compound & system & method & remark & result \\
\hline
SiO2/Si(111) & Si atom (bonded to 1 H at 1.47 Å and 3 O at 1.63 to 1.65 Å; 1.6 Å from the defect's centre; 2.6 Å into the amorphous SiO2 from the interface) at an O dangling bond (backed by one Si) (charge 0; spin moment 1 μB; 4.2 Å into the amorphous SiO2 from the interface) in a stack & r²SCAN ΔSCF on HSE06 geometries & atoms' shifts narrowly missed their lab check; one small model of the interface; the mean of any spin-split line; atoms move off their sites; the defect has rebonded away from its first site; the frozen core made Si's shifts 12% too large in test molecules; includes this model's interface dipole & Si 2p core-level shift relative to the mean binding energy inside defect-free Si 3.58 eV \\
GaN capped with Si3N4 on its polar surfaces & Si atom (bonded to 3 N at 1.76 to 1.85 Å and 1 Si at 2.58 Å; 1.7 Å from the defect's centre; 4.5 Å into the amorphous Si3N4 from the interface at the Ga face (0001) of GaN) at an N vacancy (charge -1; 3.4 Å into the amorphous Si3N4 from the interface at the Ga face (0001) of GaN) in a stack & PBEsol ΔSCF on HSE06 geometries & atoms' shifts narrowly missed their lab check; one small model of the interface; the frozen core made Si's shifts 12% too large in test molecules & Si 2p core-electron binding energy shift (ΔCEBE), zeroed at the interior average of the amorphous Si3N4 film without the defect -1.71 eV; initial-state (IS) core-level shift ΔE_IS of Si 2p, with the mean binding energy inside the defect-free amorphous Si3N4 taken as zero -1.18 eV; screening contribution to the Si 2p binding-energy shift with respect to the average inside the a-Si3N4 without the defect -0.53 eV \\
SiO2/4H-SiC structure with polar interfaces & Si atom (bonded to 3 O at 1.63 to 1.64 Å and 1 Si at 2.41 Å; 1.4 Å from the defect's centre; 2.6 Å into the amorphous SiO2 from the interface at the Si face (0001) of 4H-SiC) at an O vacancy (charge 0; 2.7 Å into the amorphous SiO2 from the interface at the Si face (0001) of 4H-SiC) in a stack & r²SCAN ΔSCF on HSE06 geometries & atoms' shifts narrowly missed their lab check; one small model of the interface; the frozen core made Si's shifts 12% too large in test molecules & Si 2p chemical shift relative to the same atom in the absence of the defect -0.70 eV \\